reaction Ti(CH3)2Cp2* → Ti(CH3)2(Cp)* + (Cp)* on Si-terminated C54-TiSi2(111) precovered with 8.8 Si per nm², slab cell with a surface area of 1.82 nm²; RPBE//rev-vdW-DF2 (remark: the search may have missed a lower arrangement of the layer; it binds differently on the clean surface); transition-state destabilization relative to the clean surface, both energies referenced to the gas (positive = less stable): -0.03 eV
β-Si₃N₄(0001) with a mixed termination of 6.0 NH and 6.0 Cl per nm², etch step (*N)SiCl3 + HCl(g) → *NH + SiCl4(g) (HCl breaking the last Si-N back bond; once the site has reacted with 2 HCl), A_cell = 1.50 nm²; r2SCAN+rVV10 (remark: includes the strain of a crowded layer); ZPE correction to Ea (adsorbed state → TS): -0.03 eV; ZPE correction to the transition-state energy relative to the separated reactants: -0.01 eV; ZPE(adsorbed reactant state) − ZPE(separated reactants): 0.02 eV; ZPE correction to the reaction energy (separated reactants → separated products): 0.14 eV